PBE run on BaPbTi2O6 (No. 25) (remark: without LO-TO splitting) finished: highest-frequency Γ mode without LO–TO splitting = 706 cm^-1
PBE run on ScIn3B3 (R3m) finished: electronic density of states near the Fermi level (within about 0.2 eV) = 0.397 states/eV per atom
r2SCAN run on ZnSiN2 (R3m), at 15 GPa finished: hole effective mass (harmonic mean over directions) = 0.741 m_0
GW (G0W0 from PBE) run on GeSi5 (No. 156) finished: calculated smallest direct gap = 2.058 eV
PBEsol run on Cu2PbGeS4 (No. 82), +2.4% biaxial (001) strain at constant perpendicular cell length (remark: doubtful) finished: me* = 0.45 m_0
r2SCAN run on ZrNb3N4 (R-3m) (remark: doubtful) finished: electronic density of states near the Fermi level (within about 0.2 eV) = 0.445 states/eV per atom
WC run on TlReS4 (No. 141), at p = 3 GPa (remark: doubtful) finished: me* = 0.58 m_0
LDA run on rock-salt RbBr, uniaxial [001] strain of -2% finished: me* = 0.35 m_0
PBE run on W3ZrN4 (P3m1) finished: atomic volume = 12.7 Å³ per atom
PBE run on MnP-type NiSi, sheared by +1.12% between the [100] and [010] axes finished: electronic density of states near the Fermi level (within about 0.2 eV) = 0.287 states/eV per atom, strain-induced change in total energy = 0.603 meV per atom, shearing stress (τ) = 1.408 GPa
PBE run on B2NP (No. 46) finished: atomic volume = 8.9 Å³ per atom
PBEsol run on WN (No. 189) finished: electronic density of states near the Fermi level (within about 0.2 eV) = 0.816 states/eV per atom
PBE run on ZrGeO4 (No. 119) finished: Debye temperature from elastic wave velocities = 460.4 K
WC run on TiVO4 (No. 119), F222 starting geometry (remark: doubtful: it includes the strain energy of another functional's geometry) finished: relative energy vs. the I-4m2 polymorph = 0.07 meV per atom
PET-OMat-S (machine-learned potential) run on TiNbMo2 (C2/m) finished: lowest zone-centre optic mode frequency (negative when imaginary) = 151.2 cm^-1
PBE0@PBE run on BaCaYBiO6 (No. 216), same cell size and shape as BaCaYNbO6 finished: calculated band gap = 5.01 eV